Calculated properties

We ran r2SCAN meta-GGA on an In atom (bonded to 5 O; 3.89 Å from the defect) at an O vacancy (charge 0; the missing O was bonded to 1 In, 1 Ga and 1 Zn; nearest metals Ga at 1.5 Å, Zn at 1.7 Å, In at 2.1 Å, Ga at 2.8 Å and Ga at 3.3 Å) in low-density amorphous InGaZnO₄ (5.53 g/cm³) (remark: not checked against measurements; a learned potential made the glass; with the core hole its sign may differ) and found that its In 1s binding energy shift in the initial-state approximation, relative to the In mean in the pristine film is -0.04 eV and its defect-induced initial-state shift in the In 1s binding energy of the same atom is 0.07 eV.